Simulation summary

We ran r²SCAN on Hf2V3Ge4 (P2_1/c) and found that its zz component of the Hf electric-field-gradient tensor in its principal axis system is 4.90 ×10²¹ V/m², its Hf-site field-gradient asymmetry parameter is 0.78, its Hf quadrupolar coupling magnitude is 399 MHz and its highest ν_NQR(Hf) is 80.0 MHz.
When Ba6Ge2ON (Fm-3m) is calculated with r²SCAN+rVV10, the zz component of the Ba electric-field-gradient tensor in its principal axis system is -25.1 ×10²¹ V/m², the Ba-site field-gradient asymmetry parameter is 0.00, the Ba quadrupolar coupling magnitude is 143 MHz, the highest ν_NQR(Ba) is 71.6 MHz, the zz component of the Ge electric-field-gradient tensor in its principal axis system is 0.00 ×10²¹ V/m² and the zz component of the O electric-field-gradient tensor in its principal axis system is 0.00 ×10²¹ V/m².
We ran r²SCAN on Mg4In3Bi (Pmma) and found that its zz component of the Bi electric-field-gradient tensor in its principal axis system is 17.9 ×10²¹ V/m², its Bi-site field-gradient asymmetry parameter is 0.98, its Bi quadrupolar coupling magnitude is 183 MHz and its highest ν_NQR(Bi) is 28.0 MHz.
We ran r²SCAN on Ni5Ir4Ga4 (I4/m) and found that its zz component of the Ga electric-field-gradient tensor in its principal axis system is -4.80 ×10²¹ V/m², its Ga-site field-gradient asymmetry parameter is 0.69, its Ga quadrupolar coupling magnitude is 19.9 MHz and its highest ν_NQR(Ga) is 10.7 MHz.
When Ir2CrGe (I4/mmm) is calculated with r²SCAN, the zz component of the Cr electric-field-gradient tensor in its principal axis system is -1.63 ×10²¹ V/m², the Cr-site field-gradient asymmetry parameter is 0.00, the Cr quadrupolar coupling magnitude is 5.92 MHz, the highest ν_NQR(Cr) is 2.96 MHz, the zz component of the Ge electric-field-gradient tensor in its principal axis system is 1.06 ×10²¹ V/m² and the Ge-site field-gradient asymmetry parameter is 0.00.
When RuSi (C2/m) is calculated with r²SCAN, the zz component of the Ru electric-field-gradient tensor in its principal axis system is -8.61 ×10²¹ V/m², the Ru-site field-gradient asymmetry parameter is 0.16, the Ru quadrupolar coupling magnitude is 95.8 MHz, the highest ν_NQR(Ru) is 28.6 MHz, the zz component of the Si electric-field-gradient tensor in its principal axis system is -3.33 ×10²¹ V/m² and the Si-site field-gradient asymmetry parameter is 0.31.
When ordered Mg0.4Zn0.6 (Fdd2) is calculated with r²SCAN, the zz component of the Mg electric-field-gradient tensor in its principal axis system is 0.64 ×10²¹ V/m², the Mg-site field-gradient asymmetry parameter is 0.63, the Mg quadrupolar coupling magnitude is 3.10 MHz and the highest ν_NQR(Mg) is 0.871 MHz.
When Sr2ZnIn7 (P-4m2) is calculated with r²SCAN, the zz component of the Sr electric-field-gradient tensor in its principal axis system is 1.89 ×10²¹ V/m², the Sr-site field-gradient asymmetry parameter is 0.41, the Sr quadrupolar coupling magnitude is 13.9 MHz, the highest ν_NQR(Sr) is 2.28 MHz, the zz component of the Zn electric-field-gradient tensor in its principal axis system is -3.67 ×10²¹ V/m² and the Zn-site field-gradient asymmetry parameter is 0.00.
We ran r²SCAN on Hf2AgIn (P4/mmm) and found that its zz component of the Hf electric-field-gradient tensor in its principal axis system is 11.9 ×10²¹ V/m², its Hf-site field-gradient asymmetry parameter is 0.00, its Hf quadrupolar coupling magnitude is 971 MHz, its highest ν_NQR(Hf) is 208 MHz, its zz component of the Ag electric-field-gradient tensor in its principal axis system is -5.53 ×10²¹ V/m² and its Ag-site field-gradient asymmetry parameter is 0.00.
When La2Mg3Sn4 (Cmce) is calculated with r²SCAN, the zz component of the La electric-field-gradient tensor in its principal axis system is -1.96 ×10²¹ V/m², the La-site field-gradient asymmetry parameter is 0.97, the La quadrupolar coupling magnitude is 9.77 MHz and the highest ν_NQR(La) is 1.88 MHz.
When TlMn2SbCl8 (C2/m) is calculated with r²SCAN+U+rVV10, the zz component of the Tl electric-field-gradient tensor in its principal axis system is -13.3 ×10²¹ V/m², the Tl-site field-gradient asymmetry parameter is 0.70, the zz component of the Mn electric-field-gradient tensor in its principal axis system is 3.81 ×10²¹ V/m², the Mn-site field-gradient asymmetry parameter is 0.49, the Mn quadrupolar coupling magnitude is 30.4 MHz and the highest ν_NQR(Mn) is 8.73 MHz.
When Na2CrSnBr6 (P1) is calculated with r²SCAN+U+rVV10, the zz component of the Cr electric-field-gradient tensor in its principal axis system is -8.20 ×10²¹ V/m², the Cr-site field-gradient asymmetry parameter is 0.04, the Cr quadrupolar coupling magnitude is 29.7 MHz, the highest ν_NQR(Cr) is 14.9 MHz, the zz component of the Sn electric-field-gradient tensor in its principal axis system is -6.92 ×10²¹ V/m² and the Sn-site field-gradient asymmetry parameter is 0.06.